| Compound | Symmetry | System | Functional | Change of the cell's net moment with one Br atom added [μB] |
|---|---|---|---|---|
| Lu2CaO4 | Pnma | bromine interstitial | r2SCAN meta-GGA | 1 |
| In2BiTe3 | Immm | bromine interstitial | r2SCAN+rVV10 | 0.00 |
| NiCo14 | P42/mnm | bromine interstitial | r2SCAN meta-GGA | -0.50 |